At the MS-B86bl level, SiGe (010) in P21/m, #11 (7.8 Å thick hydrogen-passivated film) shows an electron affinity (EA) of 3.13 eV.